Calculated properties

Within rev-vdW-DF2, the band of the bend of OH bonded to Si (mixed with the Si-O stretch of OH bonded to Si; the lower in wavenumber of 2 such; 4 modes per cell) at the reacting site before the step O-H* + SiMe3Cl → O-SiMe2Cl* + CH4 on α-cristobalite SiO2(101) with 4.9 single silanols per nm² (1.6 nm² cell) (remark: not checked against measurements) is found to have an IR intensity per cell with the field normal to the surface of 330 km/mol.